Q: What does rev-vdW-DF2 give for an ordered monolayer of the thiol C8H18S (R-SH → RS* + ½ H2, R = octyl) on clean Al(111) (4.15 molecules per square nanometre, with 2 in the computational cell) (remark: not checked against measurements)?
A: The work function of the surface without the monolayer is 4.23 eV.